Computed values

r²SCAN + spin-orbit coupling predicts that C14H10ClNO3S in P-1 has a valence-band spin splitting Δ_v of 0.00 meV, a spin-splitting parameter α of the valence band of 0.00 eV Å, an energy separation of the spin-split conduction bands of 0.00 meV and a spin-splitting coefficient α for conduction electrons of 0.00 eV Å.
DFT-r2SCAN predicts that RhTa3S6 in P6322 has a Rh-site V_zz of -0.41 ×10²¹ V/m², an asymmetry parameter η of the Rh EFG tensor of 0.00, a S-site V_zz of 6.62 ×10²¹ V/m², an asymmetry parameter η of the S EFG tensor of 0.23, a magnitude of the S quadrupole coupling constant of 11.1 MHz and a position of the highest-frequency peak in the sulfur NQR spectrum of 5.60 MHz.
r²SCAN+rVV10 predicts that C4H15N5O5S in P-1 has a computed min. direct gap of 4.69 eV.
DFT-r2SCAN gives Mg8NiZn2 in C2/m an average Bader volume of Mg of 8.4 Å^3, an average Bader volume of Ni of 51.8 Å^3 and an average Bader volume of Zn of 45.4 Å^3.
r²SCAN shifted to the HSE06 gap gives Rb3ScCr2S6 in C2/m an index of refraction at 589 nm for light polarized perpendicular to the ab-plane of 2.38, a n_b(589 nm) of 2.65 and a n (E ∥ a, λ = 589 nm) of 2.65.
DFT-r2SCAN gives Hf5MoRu4 in P4/mmm an enthalpy of formation of -0.69 eV atom⁻¹.
r²SCAN+rVV10 gives Cs3NaMo2S8 in P-3m1 a number of electrons in occupied 5p states per Cs atom of 6.0, a centroid of the occupied Cs 5p PDOS (E_VBM = 0) of -7.17 eV, a number of electrons in occupied 4d states per Mo atom of 4.9, a number of electrons in occupied 3p states per S atom of 4.6 and a centroid of the occupied S 3p PDOS (E_VBM = 0) of -1.66 eV.
DFT-r2SCAN gives LaPt2GaGe in P4/nmm a real part of the dielectric function at 633 nm of -1.9 and an imaginary part of the dielectric function at 633 nm of 12.
DFT-HSE06 gives La2GeBrCl in P3m1 a computed min. direct gap of 0.88 eV and a bandgap calculated with spin–orbit coupling (SOC) of 0.67 eV.
DFT-r2SCAN gives Gd(IO3)3 in P21/c a bulk-to-shear modulus ratio of 1.73, a P-wave velocity V_P of 3.31 km/s, a speed of sound (transverse waves) of 1.89 km/s, an average acoustic velocity of 2.10 km/s, a Debye temperature θ_D of 250 K and a κ_L,min of 0.63 W m⁻¹ K⁻¹.
r²SCAN+rVV10 predicts that GdInBr6 in C2 has a number of electrons in occupied 5d states per Gd atom of 1.7, a number of electrons in occupied 4f states per Gd atom of 7.1, a centroid of the occupied Gd 4f PDOS (E_VBM = 0) of -3.76 eV, a number of electrons in occupied 5s states per In atom of 0.9, a centroid of the occupied In 5s PDOS (E_VBM = 0) of -5.49 eV and a number of electrons in occupied 5p states per In atom of 1.5.
DFT-r2SCAN gives Sr2Pt4As2P in I-4m2 a shortest Pt–P distance of 2.35 Å, a shortest Pt–As distance of 2.47 Å and a shortest Sr–P distance of 3.17 Å.